First-principles data

According to LAK on r²SCAN geometries, a Zn atom (neighbours O at 1.90, 1.99, 2.00 and 2.11 Å; nearest metal Ga at 2.82 Å; 5.11 Å from the defect) at an O vacancy (charge +1; the missing O was bonded to 1 In, 1 Ga and 1 Zn; nearest metals In at 1.9 Å, Zn at 2.3 Å, Ga at 2.6 Å, In at 3.0 Å and In at 3.2 Å) in In-Ga-Zn oxide (amorphous, 2:3:1 metal atomic ratio) (remark: not checked against measurements; a learned potential made the glass; the isotropic part lacks core polarization; this form is never the stable one in HSE06) has an isotropic ⁶⁷Zn hyperfine coupling of 10.9 MHz, a principal ⁶⁷Zn hyperfine value (smallest in size) of 10.4 MHz, a principal ⁶⁷Zn hyperfine value (middle in size) of 10.6 MHz and a principal ⁶⁷Zn hyperfine value (largest in size) of 11.8 MHz.
According to r2SCAN meta-GGA, a Ga atom (bonded to 4 O; 2.60 Å from the defect) at an O vacancy (charge +2; the missing O was bonded to 2 In and 1 Ga; nearest metals In at 2.1 Å, In at 2.4 Å, Ga at 2.6 Å, Ga at 3.6 Å and In at 3.7 Å) in amorphous indium gallium oxide with an atomic In:Ga ratio of 1:1 (remark: such values missed their lab check; a learned potential made the glass; includes a lasting rearrangement of the glass) has a quadrupole coupling C_Q of ⁷¹Ga of 21.0 MHz and a field-gradient asymmetry η of 0.80.
According to r2SCAN meta-GGA, an O vacancy with added 2 H near the interface of amorphous Al2O3 on amorphous InGaZn4O7 (6.4 Å into the amorphous InGaZn4O7 from interface 1) (remark: one site in one model; a metastable level in HSE06; the glass itself may hold the carrier; the passivant doesn't stay bonded at the defect; a nearby site is lower; a lower state of another sort isn't counted; includes a wider rearrangement of the stack; the same calculation in HSE06 missed its lab check) has a transition level above valence band of amorphous InGaZn4O7 (+3/+2) of 0.44 eV.
According to a collision-limit estimate on ωB97M(2)//PBE0-D3(BJ) with Lindemann falloff, the gas-phase reaction Hf(CH3O)(MeCp)2(CH3) → Hf(CH3O)(MeCp)2 + CH3 (remark: not checked against measurements) has a log10 of an upper bound on the rate constant in s⁻¹ (300 °C, in 100 Pa of N2) of -6.8.